{"formula": "Mg3CdO4", "sg": "Pmm2", "xc": "PBEsol", "hole effective mass m_h* harmonically averaged over directions [m_e]": 0.973, "Voigt–Reuss–Hill shear modulus [GPa]": 45.52, "aggregate Young's modulus Y (VRH) [GPa]": 121.8, "ν_VRH": 0.338, "v_L (polycrystal) [km s⁻¹]": 6.641}
{"formula": "coloradoite (mercury(II) telluride)", "xc": "SCAN", "E_form [eV/atom]": -0.19, "measured": "formation enthalpy -7.6 kcal/mol (298 K)"}
{"formula": "PbCd2S2Se", "sg": "Cmc21, #36", "xc": "r²SCAN", "conduction-band effective mass [m_e]": 0.67}
{"formula": "AgN2Te", "sg": "P-1, #2", "xc": "r²SCAN+D3(BJ)", "highest Γ-point phonon frequency of the simulation cell [cm⁻¹]": 2400}
{"formula": "Ga5As4Sb", "sg": "I-4m2, #119", "xc": "PBEsol", "incompressibility [GPa]": 65}
{"formula": "LiHgBiF6", "sg": "P3, #143", "xc": "r²SCAN", "lowest optical phonon frequency at Γ (imaginary shown as negative) [cm⁻¹]": 50.44, "mean electronic dielectric constant ε_∞": 3.194, "mean long-wavelength refractive index": 1.787, "linear birefringence (e-ray index minus o-ray index)": 0.041}
{"formula": "La2PtSe", "sg": "R-3m, #166", "xc": "PBEsol", "incompressibility [GPa]": 71}
{"formula": "LaAl2Si2", "sg": "P-3m1, #164", "case": "+3% (0001) biaxial strain", "xc": "PBEsol+D3", "average volume per atom [Å^3/atom]": 21.6}
{"formula": "Be2CdZnO4", "sg": "P3m1, #156", "xc": "r²SCAN+D3(BJ)-ATM", "lowest optical phonon frequency at Γ (imaginary shown as negative) [cm⁻¹]": 34.81}
{"formula": "RbYIn2I6", "sg": "R3", "xc": "r²SCAN+SOC", "calculated min. direct gap [eV]": 2.671}
{"formula": "WMo3S8", "sg": "P-6m2, #187", "xc": "vdW-DF3-opt1", "calculated band gap E_g [eV]": 0.82}
{"formula": "MgMnPd4Au2N2", "sg": "I4/mmm, #139", "xc": "r²SCAN", "remark": "not the ground state", "E_form [eV/atom]": -0.21}